When WCl5 adsorbed on a full inhibitor layer of acetic acid (bound by AcOH + OH* → C2H3O2* + H2O; 3.4 per nm²), less one molecule per cell, on amorphous SiO2 with 4.1 OH per nm² (1.45 nm² cell) is calculated with transition-state theory on rev-vdW-DF2//r²SCAN+rVV10 (remark: not checked against measurements; one patch of a glass that a learned potential made; the slab has a lower form; with estimated vibrations), the activation energy for molecular desorption from the Arrhenius equation at 400 °C is 1.08 eV, the lg(k_des/s⁻¹), molecular desorption, T = 250 °C is 7.5, the lg(k_des/s⁻¹), molecular desorption, T = 400 °C is 9.8 and the lg(k_des/s⁻¹), molecular desorption, T = 550 °C is 11.3. We ran ωB97X-D3(BJ) on gaseous V(NMe2)2⁻ (quintet, anion of: bis(dimethylamido)vanadium) (remark: a ground state's spin is unsure) and found that its q_Hirshfeld(V) is -0.09 e, its Hirshfeld group charge per coordinated dimethylamide is -0.46 e, its Hirshfeld atomic spin population of vanadium is 3.73 and its ρ_spin(Hirshfeld) per NMe₂ ligand is 0.14. When gaseous Zr(SH) (name: (sulfanyl)zirconium) is calculated with ωB97M-V//ωB97X-D3(BJ) (remark: a ground state's spin is unsure; spin-contaminated; the neutral has a lower form), the energy of the relaxed, rearranged anion relative to the anion at the neutral geometry is -1.52 eV. When the reaction WOF4(g) + SiH4(g) → WO(SiH3)F3(g) + HF(g) is calculated with ωB97M-V//ωB97X-D3(BJ) (remark: not checked against measurements), the ΔrH(298 K) is 126.6 kJ/mol, the ΔGr at 1 bar and 100 °C is 119.0 kJ/mol, the ΔGr at 1 bar and 200 °C is 116.8 kJ/mol, the ΔGr at 1 bar and 300 °C is 114.4 kJ/mol and the ΔGr at 1 bar and 400 °C is 111.9 kJ/mol. When the 6-cation-layer free-standing (0001) slab of hexagonal wurtzite AlN (P63mc) (2×2 cell, with 4 × (Cl⁻ added on the positive face and H⁺ added on the negative face) per 33 Å² cell) is calculated with PBEsol on r²SCAN+rVV10 geometries (remark: not checked against measurements; unsure, as the film's gap is nearly or fully closed in r2SCAN+rVV10; includes the effect of the field from its faces' net charge), the slab energy in excess of the bulk crystal and free HCl at 0 K, divided by the total area of both surfaces is 0.374 J/m2, the excess energy over bulk wurtzite (space group P63mc) and isolated HCl at 0 K is 64.8 meV per cation and the ΔE_rxn per pair of charges added to the faces (clean-slab reference, HCl consumed, exothermic if negative) is -3.367 eV. We ran r²SCAN ΔSCF on r²SCAN+rVV10 geometries on a C atom (in CH3; bonded to 3 H, and to Si of the surface) of reacted AlMe3 (split into C2H6Al (on Ge) and CH3 (on Si)) on H/Si0.5Ge0.5(100)-(2×1) with two H per dimer, one on each atom (coverage 0.82 per nm²) (remark: not checked against measurements; one random arrangement of the alloy; other products may be lower) and found that its ΔEB(C 1s) relative to gaseous Me3Al (reference C bound to 3 H and Al) is -0.62 eV, its initial-state contribution to the C 1s core-level shift relative to C bonded to 3 H and Al in gas-phase AlMe3 is 1.33 eV and its final-state (screening) part of the C 1s shift (relative to C bonded to 3 H and Al in gaseous AlMe3) is -1.95 eV. We ran r2SCAN on an oxygen vacancy in a TiN(001)/a-HfO2/TiN(001) electrode stack (2.2 Å from the electrode's outer plane at interface 2, at a site bonded to 3 Hf + 1 Ti, 8.6×10¹³ per cm²) (remark: one site in one model; the defect moves or rebonds away from this site) and found that its defect-induced gain in Bader electrons of the electrode is 1.08 and its shortest distance d(Hf–Ti) across the vacancy site is 3.03 Å. We ran transition-state theory on r²SCAN+rVV10 (no better than guessing on published processes) on the initial uptake of bis(ethylcyclopentadienyl)ruthenium after the inhibitor 3-hexyne (100 Pa; a full layer wherever it stays) on bare Ru(0001) surface relative to amorphous HfO2 with 6.7 OH nm⁻² (precursor at 10 Pa) (remark: this method missed its lab check on sticking probabilities; first steps on ideal surfaces, not a film's selectivity; one patch of a glass that a learned potential made; this approach missed its lab check on selectivity; uptake on Ru(0001) is rough) and found that its base-10 logarithm of the uptake rate on Ru(0001) relative to HfO2 at 250 °C is -1.6 and its base-10 logarithm of the uptake rate on Ru(0001) relative to HfO2 at 350 °C is -1.3.